PtTe [R3̄m], 2D sheet, 1 monolayer | PBE+D3(BJ) | ⟨dNN⟩: 2.604 Å | out-of-plane distance between the outermost atoms: 4.036 Å | lattice parameter a: 3.940 Å
HfTiGe₂ (010) [P2₁/m], d_slab = 11.4 Å | PBEsol | ⟨dNN⟩: 2.578 Å | extent of the slab's atomic coordinates along the surface normal: 9.801 Å | shortest nearest-neighbor distance: 2.516 Å
NiGaS2Br2 [Pmm2], sheet, 1 layer | rVV10 | ⟨dNN⟩: 2.402 Å | out-of-plane distance between the outermost atoms: 5.478 Å | lattice parameter a: 3.497 Å | cell length b: 4.981 Å
CoAl₄ (001) [I4/m], d_slab = 3.8 Å | PBEsol | ⟨dNN⟩: 2.503 Å | extent of the slab's atomic coordinates along the surface normal: 2.156 Å | shortest nearest-neighbor distance: 2.503 Å
TaWSi4 [Cmmm], (100) surface, 6.9 Å film | PBEsol | ⟨dNN⟩: 2.567 Å | extent of the slab's atomic coordinates along the surface normal: 4.743 Å | shortest nearest-neighbor distance: 2.487 Å
Al2Ge2O7 [C2/c], (001) surface, 4.6 Å film | PBEsol | ⟨dNN⟩: 1.703 Å | extent of the slab's atomic coordinates along the surface normal: 3.344 Å | shortest nearest-neighbor distance: 1.682 Å
Ta₂NbN₃ (010) [Ima2], d_slab = 4.5 Å | LDA | ⟨dNN⟩: 1.991 Å | extent of the slab's atomic coordinates along the surface normal: 3.348 Å | shortest nearest-neighbor distance: 1.972 Å
TlSbPBr (112̄0) [R3m], d_slab = 4.0 Å | PBEsol | ⟨dNN⟩: 2.692 Å | extent of the slab's atomic coordinates along the surface normal: 2.373 Å | shortest nearest-neighbor distance: 2.441 Å
hexagonal close-packed Pd (101̄0), d_slab = 9.4 Å | PBEsol | ⟨dNN⟩: 2.654 Å | extent of the slab's atomic coordinates along the surface normal: 6.941 Å | shortest nearest-neighbor distance: 2.654 Å
SrSi₂ (001) [P4₃32], d_slab = 4.9 Å | r2SCAN | ⟨dNN⟩: 2.610 Å | extent of the slab's atomic coordinates along the surface normal: 3.500 Å | shortest nearest-neighbor distance: 2.323 Å
InGa2P2Sb [P3m1], (11-20) surface, 4.1 Å film | PBEsol | ⟨dNN⟩: 2.392 Å | extent of the slab's atomic coordinates along the surface normal: 3.312 Å | shortest nearest-neighbor distance: 2.286 Å
GaAlPSb [R3m], (11-20) surface, 6.2 Å film | PBE | ⟨dNN⟩: 2.449 Å | extent of the slab's atomic coordinates along the surface normal: 4.970 Å | shortest nearest-neighbor distance: 2.338 Å
vacancy-ordered double perovskite Cs₂PbCl₆ (111), d_slab = 6.3 Å | PBE | ⟨dNN⟩: 2.816 Å | extent of the slab's atomic coordinates along the surface normal: 2.943 Å | shortest nearest-neighbor distance: 2.579 Å
HfZrO₄ (010) [P2₁/m], d_slab = 3.6 Å | PBE | ⟨dNN⟩: 1.991 Å | extent of the slab's atomic coordinates along the surface normal: 1.915 Å | shortest nearest-neighbor distance: 1.989 Å
Hf₂TiSnS₈ [P2/m], 2D sheet, 2-layer stack | PBE+D3(BJ) | ⟨dNN⟩: 2.487 Å | out-of-plane distance between the outermost atoms: 8.939 Å | average spacing between neighboring layers: 5.780 Å
AgCu₃O₂ (110) [Cmce], d_slab = 4.4 Å | PBEsol (remark: doubtful: the cells may differ in a second way, such as a distortion that only some of them made, so their differences needn't come from the stated change) | ⟨dNN⟩: 1.904 Å | extent of the slab's atomic coordinates along the surface normal: 4.344 Å | shortest nearest-neighbor distance: 1.799 Å
Si₅C₂Ge₃ (010) [Cm], d_slab = 5.3 Å | PBEsol | ⟨dNN⟩: 2.079 Å | shortest nearest-neighbor distance: 1.805 Å
FeSbO₄ (110) [I4₁md], d_slab = 4.7 Å | PBE | ⟨dNN⟩: 1.919 Å | extent of the slab's atomic coordinates along the surface normal: 4.382 Å | shortest nearest-neighbor distance: 1.882 Å
PbSe [Cmcm], sheet, 1 layer | rev-vdW-DF2 | ⟨dNN⟩: 2.823 Å | out-of-plane distance between the outermost atoms: 2.861 Å | lattice parameter a: 4.375 Å
Cd₂ZnS₃ (100) [C2], d_slab = 12.0 Å | r2SCAN | ⟨dNN⟩: 2.384 Å | extent of the slab's atomic coordinates along the surface normal: 10.49 Å | shortest nearest-neighbor distance: 2.258 Å
Ti₂CN (110) [P4/mmm], d_slab = 6.4 Å | PBE | ⟨dNN⟩: 2.094 Å | extent of the slab's atomic coordinates along the surface normal: 4.420 Å | shortest nearest-neighbor distance: 2.023 Å
tetragonal rutile VO₂ (100), d_slab = 9.2 Å | PBE | ⟨dNN⟩: 1.843 Å | extent of the slab's atomic coordinates along the surface normal: 8.846 Å | shortest nearest-neighbor distance: 1.757 Å
vacancy-ordered double perovskite Cs₂PtBr₆ (110) [Fm3̄m], d_slab = 15.0 Å | PBEsol | ⟨dNN⟩: 2.740 Å | extent of the slab's atomic coordinates along the surface normal: 14.62 Å | shortest nearest-neighbor distance: 2.463 Å
FePd (112̄0) [R3̄m], d_slab = 9.5 Å | PBE | ⟨dNN⟩: 2.577 Å | extent of the slab's atomic coordinates along the surface normal: 8.154 Å | shortest nearest-neighbor distance: 2.444 Å
YPb₃ (111) [Pm3̄m], d_slab = 14.1 Å | PBE | ⟨dNN⟩: 3.285 Å | extent of the slab's atomic coordinates along the surface normal: 11.45 Å | shortest nearest-neighbor distance: 3.215 Å
HgCd₂ZnO₄ (112̄0) [P3m1], d_slab = 3.5 Å | PBEsol | ⟨dNN⟩: 2.013 Å | extent of the slab's atomic coordinates along the surface normal: 1.879 Å | shortest nearest-neighbor distance: 1.859 Å
W₃Ge₂Si₄ (100) [C2/m], d_slab = 11.9 Å | PBEsol | ⟨dNN⟩: 2.506 Å | extent of the slab's atomic coordinates along the surface normal: 11.36 Å | shortest nearest-neighbor distance: 2.343 Å
MgPt2Al, (001) film, about 10 Å thick (on the ordered crystal's own axes), with Cd for the outermost Mg | PBEsol | ⟨dNN⟩: 2.563 Å | out-of-plane distance between the outermost atoms: 9.010 Å | substituent–host NN distance in the slab: 2.727 Å
TiNiSi₂ (100) [Pmn2₁], d_slab = 3.8 Å | PBEsol | ⟨dNN⟩: 2.356 Å | extent of the slab's atomic coordinates along the surface normal: 2.259 Å | shortest nearest-neighbor distance: 2.270 Å
Ga2AlSb3 [P3m1], (11-20) surface, 4.3 Å film | LDA | ⟨dNN⟩: 2.590 Å | extent of the slab's atomic coordinates along the surface normal: 2.782 Å | shortest nearest-neighbor distance: 2.578 Å
YP (001) [Fm3̄m], d_slab = 5.6 Å | PBEsol | ⟨dNN⟩: 2.755 Å | extent of the slab's atomic coordinates along the surface normal: 2.905 Å | shortest nearest-neighbor distance: 2.755 Å
rock-salt ZrN (110) [Fm3̄m], d_slab = 9.8 Å | PBE | ⟨dNN⟩: 2.219 Å | extent of the slab's atomic coordinates along the surface normal: 7.957 Å | shortest nearest-neighbor distance: 2.179 Å